First-principles data

Q: What does rVV10 give for a two-dimensional structure of Ge2MoSiO6 (remark: doubtful: it includes the strain energy of another functional's geometry)?
A: The energy of mixing from GeMoO3 and GeSiO3 as such sheets is 127.4 meV/atom.